Calculated properties

| Formula | Case | Method | Remark | Apparent reaction barrier measured from the isolated neutral site and gaseous H2O [eV] |
|---|---|---|---|---|
| a regular Si-N bond near the interface of nitrided SiO2 on the polar faces of 4H-SiC | 1.2 Å into the 4H-SiC from interface 2, the C face, (000-1), of 4H-SiC against nitrided SiO2, total charge 0, reaction: among the atoms of Si-N + H2O, a step that breaks O-H and forms N-H and Si-O | HISS | one path at one site in one model; a more direct path may be much lower; not checked against measurements | 1.63 |